Calculated properties

Within r2SCAN, Sr2As6O11 in P1 is found to have a calculated Eg (nonpolar reference) of 2.98 eV.
Within r2SCAN, KLiSi2O5 in P2_1 is found to have a calculated Eg (nonpolar reference) of 4.88 eV.